Computed values

We ran DFT-PBE on Zr2HfN3 in P-3m1 and found that its lattice constant a is 3.233 Å, its lattice parameter c is 7.941 Å, its density is 9.307 g/cm3, its average nearest-neighbour interatomic distance is 2.271 Å and its shortest interatomic distance d_min is 2.257 Å.